DFT results

1. KF(100) on SrBr2(001): r2SCAN+rVV10 interfacial work of separation 0.361 J/m2, d_min (film–substrate) 2.34 Å, interface dipole potential step ΔV -1.84 eV
2. Fe(110) on BaZnF4(010): r2SCAN+rVV10 d_min (film–substrate) 2.08 Å, interface dipole potential step ΔV 1.55 eV
3. NbPd3(001) contact on NaCl(100): r2SCAN+rVV10 with HSE06 band edges (remark: this method failed a lab check: a barrier's change between two metals on one substrate) φ_Bn 1.41 eV, φ_Bp 5.27 eV
4. MgSiN2(010) on Zn2PN3(100): r2SCAN+rVV10 interfacial work of separation 3.60 J/m2, d_min (film–substrate) 1.85 Å, interface dipole potential step ΔV 0.220 eV
5. HfO2 covered by Pt3Al: r2SCAN (remark: a learned potential made the glass; this method failed a lab check: effective work function on HfO₂) effective metal work function 4.76 eV
6. Co3Si5Sb (P-3m1): r2SCAN magnetic moment per atom 0.0 μB/atom
7. junction between Ga0.75In0.25As and GaSb0.25As0.75 (substrate: GaSb0.25As0.75(001)): HSE06 + SOC conduction band discontinuity ΔE_c (positive if higher in GaSb0.25As0.75) 0.224 eV, valence band discontinuity ΔE_v (positive if higher in Ga0.75In0.25As) -0.233 eV, theoretical energy gap of Ga0.75In0.25As 0.871 eV, theoretical energy gap of GaSb0.25As0.75 0.863 eV
8. Na2PtO2(001) grown on FeSi(110): r2SCAN+rVV10 with HSE06 band edges valence band discontinuity ΔE_v (positive if higher in Na2PtO2) -1.44 eV, conduction band discontinuity ΔE_c (positive if higher in Na2PtO2) 0.292 eV
9. Ca2HfGeO6 (P2_1/c): r2SCAN magnetic moment per atom 0.0 μB/atom
10. hexagonal BN(0001) grown on Sr2NBr(0001), fit 2: r2SCAN+rVV10 with HSE06 band edges valence band discontinuity ΔE_v (positive if higher in BN) -1.26 eV, conduction band discontinuity ΔE_c (positive if higher in BN) 1.38 eV
11. junction between In0.1875Ga0.8125As0.25Sb0.75 and In0.125Al0.875As0.125Sb0.875 (substrate: GaSb(001)): HSE06 + SOC conduction band discontinuity ΔE_c (positive if higher in In0.125Al0.875As0.125Sb0.875) 0.801 eV, valence band discontinuity ΔE_v (positive if higher in In0.1875Ga0.8125As0.25Sb0.75) 0.334 eV, theoretical energy gap of In0.1875Ga0.8125As0.25Sb0.75 0.313 eV, theoretical energy gap of In0.125Al0.875As0.125Sb0.875 1.45 eV
12. Pnma TiSi(210) on P63mc ZnO(10-10): r2SCAN+rVV10 (remark: this method failed a lab check: work of separation) interfacial work of separation 1.85 J/m2
13. ZrB2(10-11) on SnO2(110): r2SCAN+rVV10 d_min (film–substrate) 1.48 Å, interface dipole potential step ΔV -1.70 eV
14. I4/mmm In(101) on P-3m1 Cs2PtC2(10-10): r2SCAN+rVV10 d_min (film–substrate) 3.91 Å, interface dipole potential step ΔV 2.27 eV
15. Au(100) on La2O2S(0001): r2SCAN+rVV10 d_min (film–substrate) 2.32 Å, interface dipole potential step ΔV 1.39 eV
16. MgWO4(110) on ZnP2(001): r2SCAN+rVV10 interfacial work of separation 0.520 J/m2, d_min (film–substrate) 1.99 Å, interface dipole potential step ΔV 0.0706 eV
17. Mg2TiIr2 (P-3m1): r2SCAN ΔE_f -0.5 eV/atom
18. junction between In0.1875Ga0.8125As0.0625Sb0.9375 and In0.1875Al0.8125As0.1875Sb0.8125 (substrate: GaSb(001)): HSE06 + SOC conduction band discontinuity ΔE_c (positive if higher in In0.1875Al0.8125As0.1875Sb0.8125) 0.619 eV, valence band discontinuity ΔE_v (positive if higher in In0.1875Ga0.8125As0.0625Sb0.9375) 0.457 eV, theoretical energy gap of In0.1875Ga0.8125As0.0625Sb0.9375 0.380 eV, theoretical energy gap of In0.1875Al0.8125As0.1875Sb0.8125 1.46 eV
19. DyNi2Si (R-3m): r2SCAN density 8.13 g/cm3, energy above the convex hull of competing phases 28 meV per atom, total density of states (TDOS) at E_F 0.47 per eV per atom
20. R3m MoS2(0001) on Fd-3m Si(110), fit 3: r2SCAN+rVV10 interfacial work of separation 0.212 J/m2, d_min (film–substrate) 2.48 Å, interface dipole potential step ΔV 0.0450 eV
21. TlPbBiMg3In2O12 (R3): r2SCAN rigidity modulus 67 GPa, Young's modulus of elasticity 174 GPa
22. R3m NiS(02-21) on F-43m BeTe(110): r2SCAN+rVV10 with HSE06 band edges (remark: this method failed a lab check: a barrier's change between two metals on one substrate) φ_Bn 1.90 eV, φ_Bp 0.482 eV
23. antiperovskite Ca3SnO, species: Al, start: crystal: PBEsol energy liberated by reaction with solid Al 0.04 eV per Al atom, weight gain in the first step of aluminum uptake 42.3 %
24. HfO2 covered by AuW: r2SCAN (remark: a learned potential made the glass; this method failed a lab check: effective work function on HfO₂) effective metal work function 4.49 eV
25. RbHgF3(100) on hexagonal CdSe(10-10): r2SCAN+rVV10 interfacial work of separation 1.04 J/m2, d_min (film–substrate) 2.19 Å, interface dipole potential step ΔV -1.60 eV
26. Ag2ZnSnS4(001) on InGaP2(001) [zincblende (100)]: r2SCAN+rVV10 interfacial work of separation 1.40 J/m2, d_min (film–substrate) 2.41 Å, interface dipole potential step ΔV -0.180 eV
27. ThOSe(001) on BaSnO3(100), fit 3: r2SCAN+rVV10 interfacial work of separation 0.864 J/m2, d_min (film–substrate) 2.05 Å, interface dipole potential step ΔV 1.16 eV
28. Na on AlP(001): r2SCAN with HSE06 band edges (remark: this method failed a lab check: a barrier's change between two contacts on one III–V crystal; this method failed a lab check: a barrier's change between two nitrides or other such compounds on Si or Ge) φ_Bn 0.831 eV, φ_Bp 1.43 eV
29. La(001) on YF3(001) (β-YF3 structure): r2SCAN+rVV10 (remark: this method failed a lab check: a work of adhesion's change between two substrates) interfacial work of separation 1.02 J/m2, W_ad (capped at 2γ_metal) 1.02 J/m2, contact angle 77.9 degrees
30. Fm-3m Cu(100) on Pnma SrZrO3(010): r2SCAN+rVV10 with HSE06 band edges (remark: this method failed a lab check: a barrier's change between two metals on one substrate) φ_Bn 1.69 eV, φ_Bp 3.62 eV
31. Cmcm Sr2Ta2O7(010) on I-42d CuGaSe2(110): r2SCAN+rVV10 with HSE06 band edges valence band discontinuity ΔE_v (positive if higher in Sr2Ta2O7) -3.17 eV, conduction band discontinuity ΔE_c (positive if higher in Sr2Ta2O7) -0.176 eV
32. Rh(111) on Y2Si2O7(110) (thortveitite structure): r2SCAN+rVV10 with HSE06 band edges φ_Bn 2.83 eV